First-principles data

We ran N12 on rhombohedral gallium(III) nitride in R3m, rhombohedral (at 7.5 GPa) and found that its computed VBM–CBM gap is 2.29 eV. Experiment gives GaN (P63mc) at ambient pressure a band gap of 3.5 eV (bulk).
We ran DFT-r2SCAN on tetragonal SrCu2In2 in I4/mmm, tetragonal (at the lattice parameters of SrIr2In2) and found that its D(E) averaged from about 0.2 eV below to about 0.2 eV above E_F is 0.470 states/eV per atom, its direction-averaged ω_p is 5.997 eV, its ab-plane unscreened plasma frequency is 6.393 eV, its unscreened plasma frequency along c is 5.114 eV, its ρ × λ (directional average) is 11.64 10⁻¹⁶ Ω m² and its ab-plane ρ × λ is 10.20 10⁻¹⁶ Ω m².
When orthorhombic LiRhF4 in Cmmm, orthorhombic (ε_[010] = +2.4%, uniaxial) is calculated with DFT (LDA) (remark: without LO-TO splitting), the highest-frequency Γ mode without LO–TO splitting is 595 cm⁻¹.
When cubic Li2PtSb in F-43m, cubic is calculated with rev-vdW-DF2, the D(E) averaged from about 0.2 eV below to about 0.2 eV above E_F is 0.320 states/eV per atom and the average band velocity magnitude at E_F is 7.923 10⁵ m/s.
When Sc6Zn2CO in Fm-3m is calculated with HSEsol, the bulk modulus B is 109 GPa.
When monoclinic Be2Pb2P3Sb in C2, monoclinic is calculated with DFT-PBEsol, the D(E) averaged from about 0.2 eV below to about 0.2 eV above E_F is 0.086 states/eV per atom, the arithmetic mean of the Voigt and Reuss shear moduli is 35.16 GPa, the modulus of elasticity (Hill average) is 88.93 GPa, the ν (Hill average) is 0.264, the longitudinal sound velocity v_l (polycrystalline) is 4.268 km s⁻¹ and the S-wave velocity of the polycrystalline material is 2.415 km s⁻¹.
When LaTiSi in P4/nmm is calculated with mBEEF, the E_f is -0.57 eV atom⁻¹.
We ran N12 on ZnPbSb2 in I-42d and found that its V/N is 32.9 Å3/atom.